Simulation summary

| Formula | Space group | System | Functional | Remark | Result |
|---|---|---|---|---|---|
| wurtzite AlN | P63mc | Ga on Al's site next to a vacancy of Al, net spin 2 μB at charge -1 and 1 μB at charge -2 | r2SCAN | from an extrapolated curve; such barriers missed their lab check, and real ones can be far lower | classical barrier to hole trapping by the defect in charge state -2, from configuration-coordinate curves 1.57 eV |
| alpha-aluminium oxide | R-3c | substitutional beryllium impurity at the aluminum site (Be_Al), net magnetization 1 μB (q = 0), 0 μB (q = -1) | DD-r2SCAN | from an extrapolated curve; such barriers missed their lab check, and real ones can be far lower | classical barrier to hole trapping by the defect in charge state -1, from configuration-coordinate curves 0.10 eV |
| zincblende Si0.5Ge0.5 | F-43m | copper interstitial defect (Cu_i), ordered alloy, total magnetic moment 0 μB for q = +1 and 1 μB for q = 0 | HISS | such barriers missed their lab check, and real ones can be far lower | classical electron-capture energy barrier from the crossing of the configuration-coordinate curves, initial charge +1 0.80 eV; Marcus-theory energy barrier to electron capture, initial charge +1 0.42 eV |
| zinc-blende GaAs | F-43m | Be on Ga's site next to a vacancy of As, net spin 0 μB at charge 0 and 1 μB at charge -1, in a metastable form at charge 0 | r2SCAN | one charge is never the lowest (negative U); one vibration describes it poorly; such barriers missed their lab check, and real ones can be far lower | classical electron-capture energy barrier from the crossing of the configuration-coordinate curves, initial charge 0 0.06 eV; Marcus-theory energy barrier to electron capture, initial charge 0 0.05 eV |
| monoclinic hafnium dioxide | - | lanthanum–zirconium complex (La_Hf–Zr_Hf), net magnetization 3 μB (q = +2), 2 μB (q = +1) | HSE06 | the host also self-traps holes; from an extrapolated curve; such barriers missed their lab check, and real ones can be far lower | classical barrier to hole trapping by the defect in charge state +1, from configuration-coordinate curves 0.17 eV; hole capture barrier from Marcus theory (initial charge state +1) 0.18 eV |
| diamond cubic elemental silicon | Fd-3m | gold–gallium complex (Au_Si–Ga_Si), net magnetization 1 μB (q = +1), 2 μB (q = 0) | r2SCAN | the spin is unsure; from an extrapolated curve; such barriers missed their lab check, and real ones can be far lower | classical electron-capture energy barrier from the crossing of the configuration-coordinate curves, initial charge +1 1.70 eV; classical barrier to hole trapping by the defect in charge state 0, from configuration-coordinate curves 0.10 eV |
| bixbyite In2O3 | Ia-3 | Pd on In's site, on the In site with 6 O neighbours at a mean 2.18 Å, net spin 0 μB at charge +1 and 1 μB at charge 0 | r2SCAN | one charge would lose its carrier to a band; the host also self-traps holes; such barriers missed their lab check, and real ones can be far lower | classical barrier to hole trapping by the defect in charge state 0, from configuration-coordinate curves 0.15 eV |
| hexagonal lanthanum(III) oxide | - | substitutional vanadium impurity at the lanthanum site, net magnetization 1 μB (q = +3), 0 μB (q = +2) | HISS | the host also self-traps holes; such barriers missed their lab check, and real ones can be far lower | classical barrier to hole trapping by the defect in charge state +2, from configuration-coordinate curves 0.00 eV; hole capture barrier from Marcus theory (initial charge state +2) 0.00 eV |
| InGaZnO4 | P2/m | Sn on Ga's site next to a vacancy of In, with its cations ordered, on the In site with 6 O neighbours at a mean 2.19 Å, net spin 2 μB at charge +2 and 1 μB at charge +1 | HISS | the same atoms are lower as another defect; such barriers missed their lab check, and real ones can be far lower | classical electron-capture energy barrier from the crossing of the configuration-coordinate curves, initial charge +2 0.40 eV; Marcus-theory energy barrier to electron capture, initial charge +2 0.45 eV; classical barrier to hole trapping by the defect in charge state +1, from configuration-coordinate curves 0.00 eV; hole capture barrier from Marcus theory (initial charge state +1) 0.00 eV |
| ordered Hf0.5Zr0.5O2 | Pc | substitutional lanthanum impurity at the hafnium site (La_Hf), net magnetization 2 μB (q = +1), 1 μB (q = 0) | HSE06 | the same atoms are lower as another defect; the host also self-traps holes; from an extrapolated curve; such barriers missed their lab check, and real ones can be far lower | classical barrier to hole trapping by the defect in charge state 0, from configuration-coordinate curves 0.06 eV; hole capture barrier from Marcus theory (initial charge state 0) 0.08 eV |
| zircon-type hafnium orthosilicate | - | substitutional nitrogen impurity at the oxygen site (N_O), net magnetization 1 μB (q = +4), 2 μB (q = +3) | HISS | it has rearranged away from the named sites; the same atoms are lower as another defect; one charge is never the lowest (negative U); the spin is unsure; one vibration describes it poorly; such barriers missed their lab check, and real ones can be far lower | classical barrier to hole trapping by the defect in charge state +3, from configuration-coordinate curves 0.69 eV |
| anatase titania | I4_1/amd | substitutional nitrogen impurity at the oxygen site (N_O), total magnetic moment 0 μB for q = +1 and 1 μB for q = 0, metastable configuration at q = +1 | HSE06 | one charge is never the lowest (negative U); a lower electronic state was found; the host also self-traps holes; such barriers missed their lab check, and real ones can be far lower | classical barrier to hole trapping by the defect in charge state 0, from configuration-coordinate curves 0.02 eV; hole capture barrier from Marcus theory (initial charge state 0) 0.02 eV |
| bixbyite yttrium(III) oxide | - | substitutional silicon impurity at the yttrium site (Si_Y), Y site type: 6 × O at mean 2.28 Å, spin polarization 1 μB at q = 0 and 0 μB at q = -1, metastable minimum used for q = 0 | HISS | it has rearranged away from the named sites; one charge is never the lowest (negative U); such barriers missed their lab check, and real ones can be far lower | classical electron-capture energy barrier from the crossing of the configuration-coordinate curves, initial charge 0 0.03 eV; Marcus-theory energy barrier to electron capture, initial charge 0 0.03 eV |
| 4H-carborundum | - | carbon–hydrogen complex (C_i–H_i), total magnetic moment 1 μB for q = 0 and 0 μB for q = -1, metastable configuration at q = -1 | HSE06 | such barriers missed their lab check, and real ones can be far lower | classical electron-capture energy barrier from the crossing of the configuration-coordinate curves, initial charge 0 0.01 eV; Marcus-theory energy barrier to electron capture, initial charge 0 0.01 eV |
| rocksalt magnesia | - | substitutional lead impurity at the magnesium site (Pb_Mg), net magnetization 1 μB (q = +1), 0 μB (q = 0) | HSE06 | such barriers missed their lab check, and real ones can be far lower | classical electron-capture energy barrier from the crossing of the configuration-coordinate curves, initial charge +1 0.99 eV; Marcus-theory energy barrier to electron capture, initial charge +1 1.07 eV; classical barrier to hole trapping by the defect in charge state 0, from configuration-coordinate curves 0.96 eV; hole capture barrier from Marcus theory (initial charge state 0) 0.76 eV |
| beta-Ga2O3 | C2/m | Ca on Ga's site, on the Ga site with 6 O neighbours at a mean 2.00 Å, net spin 1 μB at charge 0 and 0 μB at charge -1 | HSE06 | the host also self-traps holes; from an extrapolated curve; such barriers missed their lab check, and real ones can be far lower | classical barrier to hole trapping by the defect in charge state -1, from configuration-coordinate curves 0.01 eV; hole capture barrier from Marcus theory (initial charge state -1) 0.03 eV |
| monoclinic zirconium oxide | - | substitutional vanadium impurity at the zirconium site, net magnetization 1 μB (q = 0), 2 μB (q = -1) | DD-r2SCAN | the carrier changes its orbital on the way; from an extrapolated curve; such barriers missed their lab check, and real ones can be far lower | classical electron-capture energy barrier from the crossing of the configuration-coordinate curves, initial charge 0 0.86 eV |
| wurtzite gallium(III) nitride | - | lithium–oxygen complex (Li_Ga–O_N), net magnetization 2 μB (q = +1), 1 μB (q = 0) | HISS | from an extrapolated curve; such barriers missed their lab check, and real ones can be far lower | classical electron-capture energy barrier from the crossing of the configuration-coordinate curves, initial charge +1 1.64 eV |
| diamond (carbon) | - | arsenic-vacancy complex (As_C–V_C), net magnetization 2 μB (q = +1), 1 μB (q = 0) | r2SCAN | such barriers missed their lab check, and real ones can be far lower | classical barrier to hole trapping by the defect in charge state 0, from configuration-coordinate curves 0.13 eV |
| cubic boron monoarsenide | - | substitutional chromium impurity at the boron site (Cr_B), net magnetization 2 μB (q = +1), 3 μB (q = 0) | r2SCAN | may be a broken-symmetry spin state; the carrier changes its orbital on the way; from an extrapolated curve; such barriers missed their lab check, and real ones can be far lower | classical electron-capture energy barrier from the crossing of the configuration-coordinate curves, initial charge +1 1.40 eV; classical barrier to hole trapping by the defect in charge state 0, from configuration-coordinate curves 0.02 eV |
| alpha-quartz silicon dioxide | - | phosphorus–oxygen complex (P_Si–O_i), total magnetic moment 0 μB for q = +1 and 1 μB for q = 0, metastable configuration at q = 0 | HSE06 | a lower electronic state was found; one vibration describes it poorly; such barriers missed their lab check, and real ones can be far lower | classical barrier to hole trapping by the defect in charge state 0, from configuration-coordinate curves 0.17 eV |
| rutile germanium oxide | P4_2/mnm | substitutional mercury impurity at the germanium site (Hg_Ge), net magnetization 0 μB (q = +2), 1 μB (q = +1) | r2SCAN | a lower electronic state was found; one charge would lose its carrier to a band; the carrier changes its orbital on the way; from an extrapolated curve; such barriers missed their lab check, and real ones can be far lower | classical electron-capture energy barrier from the crossing of the configuration-coordinate curves, initial charge +2 2.08 eV; classical barrier to hole trapping by the defect in charge state +1, from configuration-coordinate curves 0.51 eV |
| cubic cadmium(II) telluride | - | substitutional chromium impurity at the cadmium site (Cr_Cd), net magnetization 4 μB (q = 0), 5 μB (q = -1) | HSE06 | the carrier changes its orbital on the way; from an extrapolated curve; such barriers missed their lab check, and real ones can be far lower | classical barrier to hole trapping by the defect in charge state -1, from configuration-coordinate curves 2.16 eV |
| zincblende gallium(III) phosphide | - | hydrogen interstitial defect (H_i), total magnetic moment 1 μB for q = 0 and 0 μB for q = -1, metastable configuration at q = -1 | HSE06 | one charge is never the lowest (negative U); from an extrapolated curve; such barriers missed their lab check, and real ones can be far lower | classical electron-capture energy barrier from the crossing of the configuration-coordinate curves, initial charge 0 0.17 eV |
| rhombohedral lanthanum aluminum oxide | - | substitutional chromium impurity at the aluminum site (Cr_Al), net magnetization 2 μB (q = +1), 3 μB (q = 0) | r2SCAN | the carrier changes its orbital on the way; such barriers missed their lab check, and real ones can be far lower | classical electron-capture energy barrier from the crossing of the configuration-coordinate curves, initial charge +1 1.62 eV; Marcus-theory energy barrier to electron capture, initial charge +1 1.76 eV; hole capture barrier from Marcus theory (initial charge state 0) 0.01 eV |
| wurtzite zinc(II) oxide | - | indium–hydrogen complex (In_Zn–H_i), total magnetic moment 1 μB for q = +1 and 0 μB for q = 0, metastable configuration at q = 0 | r2SCAN | one charge is never the lowest (negative U); the pair isn't bound at some charges; one charge would lose its carrier to a band; such barriers missed their lab check, and real ones can be far lower | classical electron-capture energy barrier from the crossing of the configuration-coordinate curves, initial charge +1 0.19 eV; classical barrier to hole trapping by the defect in charge state 0, from configuration-coordinate curves 0.28 eV |
| zinc-blende ZnSe | F-43m | vacancy of Se, net spin 0 μB at charge +2 and 1 μB at charge +1 | r2SCAN | one charge is never the lowest (negative U); one vibration describes it poorly; from an extrapolated curve; such barriers missed their lab check, and real ones can be far lower | classical electron-capture energy barrier from the crossing of the configuration-coordinate curves, initial charge +2 0.06 eV; Marcus-theory energy barrier to electron capture, initial charge +2 0.08 eV; hole capture barrier from Marcus theory (initial charge state +1) 0.10 eV |
| antiferrodistortive strontium titanium oxide | - | substitutional silver impurity at the titanium site (Ag_Ti), net magnetization 1 μB (q = 0), 2 μB (q = -1) | r2SCAN | one charge is never the lowest (negative U); depends on the cell's size; may include a distortion of the host itself; such barriers missed their lab check, and real ones can be far lower | classical electron-capture energy barrier from the crossing of the configuration-coordinate curves, initial charge 0 0.13 eV; Marcus-theory energy barrier to electron capture, initial charge 0 0.20 eV; classical barrier to hole trapping by the defect in charge state -1, from configuration-coordinate curves 0.02 eV; hole capture barrier from Marcus theory (initial charge state -1) 0.02 eV |
| zircon (ZrSiO4) | - | substitutional lanthanum impurity at the zirconium site (La_Zr), net magnetization 1 μB (q = 0), 0 μB (q = -1) | HISS | the carrier changes its orbital on the way; from an extrapolated curve; such barriers missed their lab check, and real ones can be far lower | classical barrier to hole trapping by the defect in charge state -1, from configuration-coordinate curves 0.07 eV |
| CuAu-type In0.5Ga0.5As | - | arsenic-on-gallium antisite defect (As_Ga), net magnetization 1 μB (q = +1), 0 μB (q = 0) | DD-r2SCAN | such barriers missed their lab check, and real ones can be far lower | classical electron-capture energy barrier from the crossing of the configuration-coordinate curves, initial charge +1 0.00 eV; Marcus-theory energy barrier to electron capture, initial charge +1 0.00 eV; classical barrier to hole trapping by the defect in charge state 0, from configuration-coordinate curves 0.40 eV; hole capture barrier from Marcus theory (initial charge state 0) 0.36 eV |
| rutile stannic oxide | - | substitutional phosphorus impurity at the oxygen site (P_O), net magnetization 1 μB (q = +4), 0 μB (q = +3) | DD-r2SCAN | it has rearranged away from the named sites; one charge is never the lowest (negative U); the same atoms are lower as another defect; an unsure charge correction; from an extrapolated curve; such barriers missed their lab check, and real ones can be far lower | classical electron-capture energy barrier from the crossing of the configuration-coordinate curves, initial charge +4 0.04 eV; Marcus-theory energy barrier to electron capture, initial charge +4 0.01 eV; hole capture barrier from Marcus theory (initial charge state +3) 2.43 eV |